Computed values

At the HSE06 level, MgRu2O6 (P42/mnm) shows a calculated band gap Eg of 1.34 eV.

At the HSE06 level, Sn4AlGaRb2 (I-42d) shows a calculated band gap Eg of 0.60 eV.